SrRb2GeCl6 [P2_1/c] by r²SCAN+rVV10 → me* along b 0.70 mₑ, electron effective mass at 7° from the a axis 1.1 mₑ, me* at 7° from the ab-plane normal 2.7 mₑ
KSO3Cl [P-3m1] by r²SCAN → electron effective mass in the ab plane 1.4 mₑ, electron effective mass along c 0.87 mₑ
monoclinic LaSc3B4O12 [C2/c] by r²SCAN → me* at 4° from [10−1] 30 mₑ, me* at 22° from [101] 42 mₑ
ScLaS3 [Pnma] by r²SCAN → electron effective mass along [100] 1.0 mₑ, me* along b 1.1 mₑ, electron effective mass along c 2.0 mₑ
C16H20N10O4S2Zn [P-1] by r²SCAN+rVV10 → me* along b 2.8 mₑ, me* at 24° from [1−11] 30 mₑ
Nb4AmKO12 [Amm2] by r²SCAN → electron effective mass along [100] 5.1 mₑ, electron effective mass along c 20 mₑ, me* along b 21 mₑ
PrP5O14 [P21/c] by r²SCAN → me* (17° from [001]) 0.56 mₑ, electron eff. mass (17° off the (100) normal) 0.60 mₑ, me* along b 0.63 mₑ
NdBr2F [R3m] by r²SCAN+rVV10 → electron effective mass in the ab plane 0.71 mₑ, electron effective mass along c 2.9 mₑ
Sr6YAlB6O18 [R-3] by r²SCAN → electron effective mass in the ab plane 0.54 mₑ, electron effective mass along c 0.53 mₑ
PaCl4 [I4_1/amd] by r²SCAN+rVV10 → electron effective mass in the ab plane 11 mₑ, electron effective mass along c 31 mₑ
YLi2Cl5 [Cmcm] by r²SCAN+rVV10 → electron effective mass along [100] 0.78 mₑ, me* along b 4.2 mₑ
RbBiSiS4 [P21/c] by r²SCAN+rVV10 → electron effective mass at 4° from the a axis 0.37 mₑ, me* along b 0.54 mₑ, me* at 4° from the ab-plane normal 3.0 mₑ